At the rev-vdW-DF2 level, Hf substituting for Sr in Sr2Pt3NiAl4 in C222 (1 in 6) shows a DOS within ~0.4 eV of EF of 0.577 states/eV per atom.
According to r²SCAN+SOC, gold incorporated on the palladium sublattice (next to 3 Ca and 6 In) in CaPdIn in P31m, trigonal (site fraction 1/9) has a DOS within ~0.4 eV of EF of 0.464 states/eV per atom.
According to r²SCAN+rVV10, HfMn2Pt9 in P4/mmm has a DOS within ~0.4 eV of EF of 0.626 states/eV per atom, a degree of spin polarisation around EF of 20.16 % and a maximum site-projected spin moment of 4.150 μB.
At the r2SCAN meta-GGA level, aluminum incorporated on the cobalt sublattice (site 2 of 3) in RhCo6 in I4/mmm, tetragonal (site fraction 1/30) shows a DOS within ~0.4 eV of EF of 0.812 states/eV per atom, a degree of spin polarisation around EF of -60.60 %, a total magnetic moment per cell of 56.64 μB and a maximum site-projected spin moment of 1.973 μB.
At the DFT (PBEsol) level, Mn3FeB4 in Pm, monoclinic shows a DOS within ~0.4 eV of EF of 0.554 states/eV per atom, a degree of spin polarisation around EF of -10.13 %, a GH of 186.3 GPa, an isotropic Young's modulus in the Voigt–Reuss–Hill (VRH) scheme of 460.7 GPa, a maximum site-projected spin moment of 1.800 μB and a VRH Poisson's ratio of 0.237.
According to TASK, Cd substituting for Pd (11-fold site) in Pd2Si in P31m (1 in 18) has a DOS within ~0.4 eV of EF of 0.144 states/eV per atom.
At the r2SCAN meta-GGA level, Ti3Al2 in C2/m, monoclinic shows a DOS within ~0.4 eV of EF of 0.639 states/eV per atom, a degree of spin polarisation around EF of -9.15 % and a maximum site-projected spin moment of 0.594 μB.
At the r2SCAN meta-GGA level, Cr4AgZnSe8 in I-4m2 shows a DOS within ~0.4 eV of EF of 0.302 states/eV per atom, a degree of spin polarisation around EF of 49.18 % and a maximum site-projected spin moment of 3.028 μB.
At the DFT-LDA level, MgRh4ZnGa2 in P4/mmm shows a DOS within ~0.4 eV of EF of 0.316 states/eV per atom.
At the r²SCAN+rVV10 level, a neutral Ni vacancy (site 5 of 7) in CoNi7Ge4 in Pm (24-atom cell) shows a DOS within ~0.4 eV of EF of 0.470 states/eV per atom.
According to DFT (PBEsol), Sn substituting for Sb (6-fold site) in CaV3Sb4 in Fmmm (1 in 16) has a DOS within ~0.4 eV of EF of 0.724 states/eV per atom.
At the DFT (PBEsol) level, Ba2MoWO6 in Fm-3m, cubic shows a DOS within ~0.4 eV of EF of 0.349 states/eV per atom, a degree of spin polarisation around EF of 5.49 % and a maximum site-projected spin moment of 0.327 μB.
At the DFT (PBEsol) level, Pt5AlSn in P4/mmm, tetragonal shows a DOS within ~0.4 eV of EF of 0.510 states/eV per atom.
According to HSE06 hybrid DFT, CdSn2S3 in I4/mmm, tetragonal has a DOS within ~0.4 eV of EF of 0.039 states/eV per atom.
According to HSE06 hybrid DFT, Zr substituting for Y in YFeIn5 in Pmmm (1 in 4) has a DOS within ~0.4 eV of EF of 0.295 states/eV per atom, a total magnetic moment per cell of 0.001 μB and a maximum site-projected spin moment of 2.824 μB.
According to DFT-LDA, Ru3CoAl4 in P4/mmm, tetragonal has a DOS within ~0.4 eV of EF of 0.705 states/eV per atom.